First-principles data

formula  space group  functional  calculated density [g cm⁻³]  decomposition energy ΔEd (compound minus competing phases) [meV/atom]  electronic DOS g(EF) [per eV per atom]
NiMgPr4  No. 216  DFT-r2SCAN  6.06  -3  0.90